Computed values

Formula, Case, Method, Remark, ETS − E(separated reactants) [eV], Activation energy Ea referenced to the adsorbed state [eV], "ΔE, separated reactants → adsorbed products [eV]", E(separated products) − E(separated reactants) [eV]
a-HfO2 slab with 6.7 surface OH per nm², "reaction [C4H10O3Si]H* + Hf(NMe2)4 → [C4H10O3Si]Hf(NMe2)3* + HNMe2 (Hf(NMe2)4 = tetrakis(dimethylamido)hafnium) at a full inhibitor layer of butyltrihydroxysilane (bound by Si(nBu)(OH)3 + OH* → SiC4H11O3* + H2O; 4.2 per nm²), less one molecule per cell,, 1.19 nm² periodic slab model", optB88-vdW//r2SCAN+rVV10, not checked against measurements; one patch of a glass that a learned potential made; the reference layer relaxed to a lower form, -1.09, 0.15, -2.13, -1.46